Calculated properties

trigonal Cu2CoLa6Ba3 (space group P-31c) was studied in r2SCAN meta-GGA, where its mean atomic volume equals 38.9 Å^3/atom.
Within SevenNet-l3i5 (machine-learned potential), monoclinic Ir2P3N (space group P2_1) (remark: doubtful: it relaxed to a cell whose proportions differ from the given one's by over 8%) is found to have a mean atomic volume of 14.5 Å^3/atom.
tetragonal B2Sc3N4P (space group I-4m2) was studied in r2SCAN meta-GGA, where its density ρ equals 3.346 g cm⁻³, its mean nearest-neighbour distance equals 1.951 angstrom, its a-axis length equals 3.198 angstrom, its c equals 23.63 angstrom and its average Sc-site bond length (4 nearest neighbors) equals 2.073 angstrom.
Within DFT (PBEsol), tetragonal Cu2AgCl4 (space group P-42m) is found to have a mean atomic volume of 22.5 Å^3/atom.
monoclinic CrAgBaTe3 (space group P2_1/m) (non-spin-polarized) was studied in r2SCAN meta-GGA, where its E − E(FM start) equals 2465 meV per Cr atom.
Within rev-vdW-DF2, trigonal ZnSnSSe (space group P3m1) (under biaxial strain of +3% in the (0001) plane) is found to have a directionally averaged hole effective mass (harmonic mean) of 0.350 mₑ and an avg. in-plane stress (+ = tension) of 2.626 GPa.
Within MS-PBEl, AuAsS (space group Pca21) (remark: doubtful: it includes the strain energy of another functional's geometry) is found to have a formation energy per atom of -0.07 eV/atom.
Within TASK, Hf3TiSe5Te3 (space group P3m1) (+2.4% uniaxial strain along [1-100]) is found to have a density of states within about 0.4 eV of the Fermi energy of 0.224 states/eV per atom.